Q: What does PW91 give for γ-silicon nitride [Fd3̄m] (remark: doubtful: it includes the strain energy of another functional's geometry)?
A: The relative total energy (P63/m phase taken as zero) is 122.8 meV atom⁻¹.